DFT results

According to MACE-MPA-0 (machine-learned potential), SnTi2CaSrO8 (Cm, no. 8) (remark: doubtful: the cell and its end members may not have kept one structure) has an energy of mixing from Ca2Ti2SnO8 and Sr2Ti2SnO8 in the C2/m structure of 3.655 meV/atom.